cubic BP(110) grown on TiO2(101) (I41/amd) by r2SCAN+rVV10 => work of separation 0.911 J/m², shortest distance across 1.46 Å, interface dipole 0.291 eV
cubic Rb2S(111) grown on rhombohedral Al2O3(0001) by r2SCAN+rVV10 => work of separation 0.947 J/m², shortest distance across 2.33 Å, interface dipole -2.01 eV
rhombohedral Ti5Al2C3(0001) grown on spinel ZnCr2O4(111) by r2SCAN+rVV10 (remark: this method failed a lab check: work of separation) => work of separation 2.95 J/m²
tetragonal TiAl(001) grown on chalcopyrite MgGeAs2(110) by r2SCAN+rVV10 (remark: this method failed a lab check: work of separation) => work of separation 3.17 J/m²
bcc Na(100) grown on tetragonal ZrH2(101) by r2SCAN+rVV10 => work of separation 0.735 J/m², shortest distance across 2.26 Å, contact potential -1.12 eV
P4/nmm BiOI(001) on Cmcm Ta3N5(001) by r2SCAN+rVV10 => work of separation 0.365 J/m², shortest distance across 3.17 Å, interface dipole -0.448 eV
bcc Na(100) grown on cubic YPo(100) by r2SCAN+rVV10 => work of separation 0.405 J/m², shortest distance across 3.20 Å, contact potential -0.670 eV
orthorhombic Ag3AsS4(010) grown on rhombohedral Sb2Te3(0001) by r2SCAN+rVV10 => work of separation 0.301 J/m², shortest distance across 3.38 Å, interface dipole 0.355 eV
sulvanite-type Cu3TaTe4(110) grown on tetragonal CuGaSe2(101) by r2SCAN+rVV10 => work of separation 0.561 J/m², shortest distance across 2.28 Å, interface dipole -0.822 eV
Pmn21 WTe2(001) on I41/amd YSi2(101) by r2SCAN+rVV10 => work of separation 0.781 J/m², shortest distance across 3.07 Å, contact potential 1.75 eV
P6222 NbSi2(10-10) on Pnma LaLuO3(100) by r2SCAN+rVV10 (remark: this method failed a lab check: work of separation) => work of separation 1.79 J/m²
tetragonal MgH2(100) grown on rhombohedral AgScO2(01-12) by r2SCAN+rVV10 => work of separation 1.03 J/m², shortest distance across 1.76 Å, interface dipole 0.641 eV
Fm-3m ZrC(100) on P63/mmc Ru(0001) by r2SCAN+rVV10 => work of separation 3.28 J/m², shortest distance across 2.15 Å, contact potential -1.12 eV
α-Al(100) grown on cubic K2Pt(111) by r2SCAN+rVV10 (remark: this method failed a lab check: work of separation) => work of separation 0.348 J/m²
chalcopyrite CuAlTe2(103) grown on rhombohedral NiBr2(0001), fit 2 by r2SCAN+rVV10 => work of separation 0.152 J/m², shortest distance across 3.65 Å, interface dipole -0.0762 eV
Fdd2 Ba3P4(010) on Cmc21 SrBi2Ta2O9(100) by r2SCAN+rVV10 => work of separation 1.06 J/m², shortest distance across 2.49 Å, interface dipole -1.05 eV
pyrite-type PdSb2(100) grown on orthorhombic YGe(010) by r2SCAN+rVV10 => work of separation 1.65 J/m², shortest distance across 2.97 Å, contact potential 2.04 eV
perovskite SrBiO3(10-1) grown on tetragonal AlInAs2(112) [zincblende (110)], fit 4 by r2SCAN+rVV10 => work of separation 1.93 J/m², shortest distance across 1.74 Å, interface dipole -0.550 eV
tetragonal BaHfN2(001) grown on cubic BaZrO3(100) by r2SCAN+rVV10 => work of separation 2.97 J/m², shortest distance across 2.20 Å, interface dipole -2.06 eV
hexagonal Ti(0001) grown on monoclinic Al2O3(100) by r2SCAN+rVV10 (remark: this method failed a lab check: work of separation) => work of separation 1.28 J/m²
hexagonal Ta4AlC3(0001) grown on fcc Ni(111) by r2SCAN+rVV10 => work of separation 5.36 J/m², shortest distance across 2.40 Å, contact potential -0.0349 eV
bcc Na(100) grown on hexagonal NbN(10-12) by r2SCAN+rVV10 => work of separation 1.72 J/m², shortest distance across 2.29 Å, contact potential -1.43 eV
fcc Pt(110) grown on CsCl-type PrHg(110), fit 4 by r2SCAN+rVV10 => work of separation 4.45 J/m², shortest distance across 2.63 Å, contact potential 2.15 eV
orthorhombic VB(010) grown on cubic CaF2(110), fit 2 by r2SCAN+rVV10 (remark: this method failed a lab check: work of separation) => work of separation 1.00 J/m²
Ru(0001)/Sn-terminated CaSnO3(010) by r2SCAN+rVV10 (remark: this method failed a lab check: a work of adhesion's change between two substrates) => work of separation 2.37 J/m², work of adhesion (at most twice the metal's surface energy) 2.37 J/m², contact angle 106 degrees
hexagonal Zr5Ge3(10-10) grown on cubic GaN(110) by r2SCAN+rVV10 (remark: this method failed a lab check: work of separation) => work of separation 3.50 J/m²
α-Ta(110) grown on cubic Bi4Si3O12(110) by r2SCAN+rVV10 (remark: this method failed a lab check: work of separation) => work of separation 2.92 J/m²
half-Heusler ThNiSn(110) grown on cubic Cu3NbSe4(110) by r2SCAN+rVV10 => work of separation 1.51 J/m², shortest distance across 2.47 Å, interface dipole -1.91 eV
cubic CaSe(100) grown on TiO2(100) (P42/mnm) by r2SCAN+rVV10 => work of separation 0.369 J/m², shortest distance across 2.42 Å, interface dipole -0.443 eV
orthorhombic LaOS(111) grown on trigonal HfS2(0001) by r2SCAN+rVV10 => work of separation 0.536 J/m², shortest distance across 3.13 Å, interface dipole -1.87 eV
L12 VIr3(111) grown on rhombohedral Sr3P2O8(0001) by r2SCAN+rVV10 (remark: this method failed a lab check: work of separation) => work of separation 0.723 J/m²
orthorhombic IrSi(010) grown on hexagonal V2AlC(10-10) by r2SCAN+rVV10 => work of separation 2.44 J/m², shortest distance across 1.97 Å, contact potential 0.692 eV